DFT results

Within ωB97M-V/SMD//B3LYP-D4, wet-chemical oxidation of the Ge-H bond in GeH(GeH3)2-H (cluster model for Ge) with an aqueous H2O2 solution (single-step oxidation in 1 M etchant, 6 extra water molecules treated explicitly) (remark: this method missed its lab check; probably too high, as this functional overestimates saddles with a long O-O bond) is found to have an electronic energy of the transition state relative to the separated reactants (Ge-O forms, H-O forms, Ge-H breaks, O-O breaks and H transfer) of 121.5 kJ/mol.
the Ti–O bond-breaking reaction between OH⁻ and Ti(OH)3-OSi(OH)3 (titanium silicate in the cluster approximation) under aqueous conditions (hydrolysis in 1 M etchant with 3 extra explicit solvent waters) was studied in ωB97M-V/SMD//B3LYP-D4 (remark: this method missed its lab check; the vibrations don't confirm a saddle; includes the metal's uptake of water; the metal may hold too few waters; forms with a further bridge, which can be much lower, were left out), where its electronic energy of the transition state relative to the separated reactants (Ti-O breaks) equals -108.6 kJ/mol.
the aqueous oxidation of the Ge-H bond of GeH2(GeH3)-H (a cluster model of germanium) by H2O2 (3 further explicit waters, etchant at 1 mol/L, one-step oxidation) was studied in ωB97M-V/SMD//B3LYP-D4 (remark: this method missed its lab check; probably too high, as this functional overestimates saddles with a long O-O bond), where its electronic energy of the transition state relative to the separated reactants (Ge-O forms, H-O forms, Ge-H breaks, O-O breaks and 4 H transfers) equals 126.5 kJ/mol.